Calculated properties

IrRuTiMg (space group No. 216) (biaxially strained by +2% in the (111) plane) was studied in LDA, where its D(E) averaged from about 0.2 eV below to about 0.2 eV above E_F equals 0.724 states/eV per atom and its Fermi velocity averaged over the Fermi surface equals 4.313 10⁵ m/s.